OH-terminated amorphous InGaZnO4 (6.9 OH nm⁻²), C atom (in C6H16HfN2; bonded to 3 H and C; 0.6 Å below the adsorbate-free surface's top heavy atom) of the adsorbed product of the step O-H* + O-Hf(NEtMe)3* → (O)2Hf(NEtMe)2* + HNEtMe (earlier: Hf(NEtMe)4 binds at O-H and loses NEtMe as HNEtMe), at a coverage of 0.86/nm² by PBEsol ΔSCF on r2SCAN+rVV10 geometries (remark: not checked against measurements; one small patch, and a learned potential made the glass; the surface is metastable, as it has a lower form; the product may have lower forms) → shift in C 1s binding energy from that of C bonded to 3 H and another C in tetrakis(ethylmethylamino)hafnium vapour -0.66 eV
Ru(0001), with a full layer of H in fcc hollows, C atom (in a molecule with no bond to the surface; bonded to H, O and 2 C) of intact adsorbed AlMe2(OiPr), coverage 0.99 per nm² by PBEsol ΔSCF on r2SCAN+rVV10 geometries (remark: not checked against measurements; at best metastable, as a reacted form is lower) → core-level C 1s binding-energy shift (relative to C bonded to H, O and 2 C in gaseous AlMe2(OiPr), after adding the adsorbate-free surface's work function) -1.62 eV